Calculated properties

According to HSE06 on r²SCAN geometries, an In atom (neighbours O at 2.16, 2.20, 2.24, 2.24 and 2.28 Å; H at 1.91 Å; nearest metal Zn at 3.28 Å; 1.91 Å from the defect) at an O vacancy holding two H (charge +1; as two H on metals; the missing O was bonded to 2 In and 2 Zn; nearest metals Zn at 2.1 Å, In at 2.3 Å, In at 2.5 Å, In at 3.0 Å and Zn at 3.3 Å) in non-crystalline In-Zn oxide of metal composition In:Zn = 2:1 (remark: a learned potential made the glass; the structure isn't a minimum in HSE06; this method's Ga and In couplings were 30 to 70% too small in two measured radicals; the isotropic part lacks core polarization; this form is never the stable one in HSE06) has an isotropic part of the ¹¹⁵In hyperfine tensor of -236 MHz, a ¹¹⁵In hyperfine coupling tensor principal component (smallest in magnitude) of -209 MHz, a principal value of A(¹¹⁵In) with the second-largest magnitude of -248 MHz and a principal hyperfine parameter Aii of ¹¹⁵In (largest in magnitude) of -249 MHz.
According to transition-state theory on rev-vdW-DF2//r²SCAN+rVV10, the reaction AlMe3 → C3H8Al* + H* (by C-H scission; AlMe3 = trimethylaluminium) at a full inhibitor layer of acetic acid (bound by AcOH → C2H3O2* + ½ H2; 7.6 per nm²) on clean ruthenium (0001) surface (1.57 nm² surface unit cell, gas-phase pressure of 10 Pa) (remark: not checked against measurements; from a constrained structure, not a true saddle; the inhibitors move aside, over an unknown barrier; with estimated vibrations) has a log10(k/s⁻¹) from the adsorbed state at 250 °C of -17.8.
At the rev-vdW-DF2//PBE0-D3(BJ) level, the gas-phase reaction Sc(MeCp)3 → Sc(cyclo[C(CH2)CHCHCHCH])(MeCp) + MeCpH (MeCpH: 1-methylcyclopentadiene) (remark: the same calculation in ωB97M-V missed its lab check on main-group barriers; the saddle lies below the separated products; a bond opens before this saddle, over an unknown barrier) shows an activation enthalpy of an individual reaction step at 298 K of 136.3 kJ mol⁻¹.
According to HISS, interstitial H near the interface of amorphous Al2O3 on amorphous InGaZn4O7 (1.2 Å into the amorphous InGaZn4O7 from interface 1, bonded to 1 O at charge +1, bonded to 1 In at charge -1) (remark: one site in one model; a metastable level in HSE06; the same calculation in HSE06 missed its lab check) has a (0/-1) charge transition level above the VBM of amorphous InGaZn4O7 of 2.24 eV.
At the rev-vdW-DF2 level, an ordered monolayer of the alkyne C10H18 (R-C≡CH → RCC* + ½ H2, R = octyl) on bare Mo(110) (4.09 molecules per nm², 2 per cell) (remark: this kind of calculation missed its lab check) shows a SAM thickness (uncoated surface's top atom to molecules' top atom, H atoms excluded) of 9.6 Å.
According to scalar-relativistic r²SCAN, a two-atom system of uncharged Si and Ta in free space (spin-polarized (unrestricted), lowest state found) has a net unpaired electron count at an internuclear distance of 0.6 Å of 1, a net unpaired electron count at an internuclear distance of 0.7 Å of 1, a net unpaired electron count at an internuclear distance of 0.8 Å of 1, a net unpaired electron count at an internuclear distance of 0.9 Å of 1, a net unpaired electron count at an internuclear distance of 1 Å of 3 and a net unpaired electron count at an internuclear distance of 1.1 Å of 3.
According to RPBE//r²SCAN+rVV10, the removal of one surface atom as GaCl3(g) on initially bare GaN(10-10), after replacing 2.0 N per nm² by 3 Cl each (0.99 nm² cell) (remark: not checked against measurements; an upper bound) has a lowest removal energy found among the sites, with any ligands supplied by the surface of 3.08 eV.
At the CCSD(T)//ωB97X-D3(BJ) level, the electron-impact fragmentation of ReO2H gas into the cation Re(O)H⁺ and the atomic anion O⁻ (remark: not checked against measurements; a ground state's spin is unsure) shows a minimum energy thermochemically required for the reaction at 0 K of 13.86 eV.
According to r2SCAN meta-GGA, interstitial C in β-Ga2O3 in C2/m (charge +4, Cs symmetry, local vibrational mode: the 2nd highest of 4 found about its light atoms) (remark: its lab check passed, but had no case like this; further local modes may be missing) has a harmonic wavenumber ν̃ of 1377 cm-1 and a harmonic wavenumber ν̃ with the defect's carbon-12 atom replaced by carbon-13 of 1338 cm-1.
According to r²SCAN+rVV10, the reaction MoO2Cl2 → MoOCl2* + O* on bare cubic TaN(100), distorted (1.54 nm² of surface per supercell) (remark: its electronic state is in doubt; other bonds change too; the ideal slab's distortion is peculiar to this cell; the saddle may be that of another motion) has a Mo–O separation at the saddle point for the bond that breaks of 3.15 Å and a lower limit of the transition-state imaginary frequency of 118 cm-1.
According to r2SCAN meta-GGA, a Zn atom (bonded to 4 O; to 5 O without the defect; 2.27 Å from the defect) at an O vacancy (charge 0; the missing O was bonded to 1 In and 3 Zn; nearest metals In at 1.6 Å, Zn at 1.8 Å, Zn at 2.3 Å, Zn at 2.4 Å and Ga at 3.6 Å) in amorphous In-Ga-Zn oxide (In:Ga:Zn = 1:1:2) (remark: not checked against measurements; a learned potential made the glass; with the core hole its sign may differ) has an initial-state contribution to the Zn 1s binding energy shift from the average over Zn atoms in the defect-free film of 0.73 eV and a Zn 1s binding energy shift without final-state effects, relative to the same atom in the absence of the defect of 0.66 eV.
At the PBEsol on r²SCAN+rVV10 geometries level, Ca-doped rutile TiO2 with 1 Ca replacing Ti and 2 interstitial H per 8 formula units (energetically most favorable arrangement found, stress-free monoclinic cell (Cm), referred to ideal rutile axes with a ≤ b) (remark: this method missed its lab check) shows an ion-clamped dielectric constant in the a direction of 6.00, an electronic dielectric constant ε∞ along b of 6.33 and a high-frequency dielectric constant along c of 6.57.